Simulation summary

* SmNd4N4 in C2/m, (201) face: DFT-r2SCAN work function Φ 2.51 eV
* Nb4GaSe8 in F-43m, (100) face, slab: large: learned potential, on a structure that it relaxed and DFT didn't MLIP adsorption energy of H (MLIP-relaxed structure, no DFT relaxation) 0.28 eV
* MoTiN2 in P-6m2: DFT-r2SCAN net magnetic moment μ 0.00 μ_B/atom
* AlGa7Mg16P8N32 in Cm: r2SCANh average volume per atom 10.9 Å3/atom
* kesterite-type SnZnCu2Se4: r2SCAN+rVV10 mass per unit volume 5.71 g cm⁻³, ΔE vs. competing phases 8 meV atom⁻¹, cohesive energy 3.47 eV per atom [experiment: density 5.68 g/cm³ (tetragonal)]
* Ir4MgSc3 in R-3m: DFT-r2SCAN shear modulus G 82 GPa, Young's modulus (Y) 211 GPa
* W2LuLiO8 in P2/c: DFT-r2SCAN elongation of the equilibrium crystal habit 1.323, Wulff shape flatness 1.16, area fraction of the dominant facet family in the Wulff shape 29 %, average surface energy γ_avg of the Wulff particle 0.65 J/m², ΔEf (5 nm particle) -2.672 eV per atom, sphericity of the Wulff shape 0.89
* NiFe8 in I4/mmm: DFT-PBEsol shear modulus G 82 GPa, Young's modulus (Y) 215 GPa